DFT results

Pd₁₂PtAg₃ (P4/mmm)
functional: DFT-r2SCAN
magnitude of the Pt spin magnetic moment with spin-orbit coupling: 0.38 μB
net spin magnetic moment including spin–orbit interaction: 2.97 μB per formula unit

KNaPuBr₆ (P3̄1c)
functional: r2SCAN+rVV10
magnitude of the Pu spin magnetic moment with spin-orbit coupling: 3.81 μB
net spin magnetic moment including spin–orbit interaction: 3.86 μB per formula unit

CaCrOTe₂ (C2/m)
functional: DFT-r2SCAN
magnitude of the Te spin magnetic moment with spin-orbit coupling: 0.17 μB

CoPt₂Zn (Cmmm)
functional: DFT-r2SCAN
magnitude of the Co spin magnetic moment with spin-orbit coupling: 2.16 μB

Sr3Ir2O9 (R-3c)
functional: DFT-r2SCAN
magnitude of the Ir spin magnetic moment with spin-orbit coupling: 0.88 μB

K₂Pd₃NpS₆ (Fmmm)
functional: DFT-r2SCAN
magnitude of the Np spin magnetic moment with spin-orbit coupling: 2.70 μB

Na2SrMnI6 (R3)
functional: r2SCAN+U+rVV10
magnitude of the Mn spin magnetic moment with spin-orbit coupling: 4.65 μB

CmSeI (Pmmn)
functional: r2SCAN+rVV10
magnitude of the Cm spin magnetic moment with spin-orbit coupling: 6.58 μB

Ca₂FePtO₆ (C2/m)
functional: r2SCAN+U
magnitude of the Fe spin magnetic moment with spin-orbit coupling: 3.90 μB
magnitude of the Pt spin magnetic moment with spin-orbit coupling: 0.03 μB

CsUCl₅ (C2/c)
functional: r2SCAN+U
magnitude of the U spin magnetic moment with spin-orbit coupling: 1.73 μB

Ta₅Fe (C2/m)
functional: DFT-r2SCAN
magnitude of the Fe spin magnetic moment with spin-orbit coupling: 1.63 μB
net spin magnetic moment including spin–orbit interaction: 0.44 μB per formula unit

ScPuI₄ (P2/m)
functional: r2SCAN+rVV10
magnitude of the Sc spin magnetic moment with spin-orbit coupling: 0.69 μB
magnitude of the Pu spin magnetic moment with spin-orbit coupling: 5.25 μB

Fr₂AgCmF₆ (Fm3̄m)
functional: DFT-r2SCAN
magnitude of the Cm spin magnetic moment with spin-orbit coupling: 6.16 μB
net spin magnetic moment including spin–orbit interaction: 6.83 μB per formula unit

ordered Rb₁.₅Na₀.₅NpTe₃ (C2/m)
functional: r2SCAN+rVV10
magnitude of the Np spin magnetic moment with spin-orbit coupling: 3.10 μB

Ba₄Am₃O₁₀ (I4/mmm)
functional: DFT-r2SCAN
magnitude of the Am spin magnetic moment with spin-orbit coupling: 4.42 μB
net spin magnetic moment including spin–orbit interaction: 14.52 μB per formula unit

K₂LaPuO₆ (Fm3̄m)
functional: r2SCAN+U
magnitude of the Pu spin magnetic moment with spin-orbit coupling: 1.15 μB

Ba₃Sc₂NpO₉ (P3̄m1)
functional: r2SCAN+U
magnitude of the Np spin magnetic moment with spin-orbit coupling: 0.96 μB
net spin magnetic moment including spin–orbit interaction: 0.95 μB per formula unit

TlMnNpS₄ (P2₁/m)
functional: DFT-r2SCAN
magnitude of the Mn spin magnetic moment with spin-orbit coupling: 3.27 μB
magnitude of the Np spin magnetic moment with spin-orbit coupling: 3.11 μB
net spin magnetic moment including spin–orbit interaction: 6.88 μB per formula unit

WFePd₁₄ (P4/mmm)
functional: DFT-r2SCAN
magnitude of the Fe spin magnetic moment with spin-orbit coupling: 3.58 μB
net spin magnetic moment including spin–orbit interaction: 4.39 μB per formula unit

LiTlPuCl₆ (P3̄1c)
functional: r2SCAN+rVV10
magnitude of the Pu spin magnetic moment with spin-orbit coupling: 3.68 μB
net spin magnetic moment including spin–orbit interaction: 3.86 μB per formula unit

TiTe (P6₃/mmc)
functional: DFT-r2SCAN
magnitude of the Ti spin magnetic moment with spin-orbit coupling: 1.34 μB

Ir₂O₅ (C2/c)
functional: DFT-r2SCAN
magnitude of the Ir spin magnetic moment with spin-orbit coupling: 0.16 μB

TlBeMnS3 (Cmcm)
functional: DFT-r2SCAN
magnitude of the Mn spin magnetic moment with spin-orbit coupling: 3.64 μB

Tl₂Rh₂US₆ (C2/m)
functional: DFT-r2SCAN
magnitude of the U spin magnetic moment with spin-orbit coupling: 1.51 μB

Sr₂MgNpO₆ (P2₁/c)
functional: r2SCAN+U
magnitude of the Np spin magnetic moment with spin-orbit coupling: 0.96 μB

Np₂SnCl₈ (C2/m)
functional: r2SCAN+rVV10
magnitude of the Np spin magnetic moment with spin-orbit coupling: 3.56 μB
net spin magnetic moment including spin–orbit interaction: 7.76 μB per formula unit

Rb2LaUTe4 (P2/m)
functional: r2SCAN+rVV10
magnitude of the U spin magnetic moment with spin-orbit coupling: 2.66 μB
net spin magnetic moment including spin–orbit interaction: 2.89 μB per formula unit

ordered Hf₀.₅Zr₀.₅Cr₂ (F222)
functional: DFT-r2SCAN
magnitude of the Cr spin magnetic moment with spin-orbit coupling: 2.36 μB

CoSbO₂Br (P2₁/m)
functional: r2SCAN+U+rVV10
magnitude of the Co spin magnetic moment with spin-orbit coupling: 2.59 μB

Na2TlNpCl6 (R3)
functional: r2SCAN+rVV10
magnitude of the Np spin magnetic moment with spin-orbit coupling: 3.56 μB
net spin magnetic moment including spin–orbit interaction: 3.88 μB per formula unit

TiV₂Au (P4₂/mmc)
functional: DFT-r2SCAN
magnitude of the V spin magnetic moment with spin-orbit coupling: 1.40 μB

K3Th2PuSe6 (C2/m)
functional: r2SCAN+rVV10
magnitude of the Th spin magnetic moment with spin-orbit coupling: 0.17 μB
magnitude of the Pu spin magnetic moment with spin-orbit coupling: 5.05 μB